DFT results

α-quartz silica (P3$_{2}$21, no. 154), Pt in an interstitial position (Pt$_{\mathrm{i}}$), charge -1, spin 1/2, about C1 symmetry, nucleus: O with 2 Si at 1.61 Å, 2.81 Å from the atom with the most spin
functional: DFT-HSE06
remark: this charge is never the stable one
isotropic ¹⁷O hyperfine constant A$_{iso}$: -9.19 MHz
anisotropic part b of the ¹⁷O hyperfine interaction (A∥ = a$_{iso}$ + 2b): -1.27 MHz
¹⁷O quadrupole coupling constant: -5.80 MHz
η: 0.06
local spin population from Voronoi analysis: 0.014 electrons
N$_{s}$↑ − N$_{s}$↓ in the atom's PAW sphere: 0.001 electrons